Q: What does DFT-r2SCAN give for LiAgI2 (#123)?
A: The ΔEf is -0.81 eV/atom.